First-principles data

YScInN$_{3}$ (yttrium scandium indium nitride) (Imm2), gallium substitutional on indium (Ga$_{\mathrm{In}}$), 1 in 5 | PBE | energy of substitution: -0.19 eV
In$_{2}$GaTe$_{3}$ (indium gallium telluride) (P$\bar{3}$m1), sulfur substitutional on tellurium (S$_{\mathrm{Te}}$) (next to 6 In), 1 in 12 | r²SCAN | energy of substitution: -0.04 eV